GaP (gallium phosphide), magnesium–hydrogen complex (Mg_Ga–Hᵢ), charge -1, spin 1/2, about Cs symmetry, nucleus: P with 1 H at 1.55 Å, 3 Ga at 2.34 to 2.49 Å and 1 Mg at 2.49 Å, 2.49 Å from the atom with the most spin
functional: HSE06 hybrid DFT
remark: this charge is never the stable one
net spin on the atom (in its Voronoi cell): 0.150 electrons
net s spin on the atom (in its PAW sphere): 0.023 electrons
net p spin on the atom (in its PAW sphere): 0.010 electrons
net d spin on the atom (in its PAW sphere): 0.039 electrons